AlO [Immm], on the lattice of GaO / DFT-PBEsol / mean distance to the nearest neighbour: 1.886 Å / mean distance from the Al site to its 4 nearest neighbours: 1.978 Å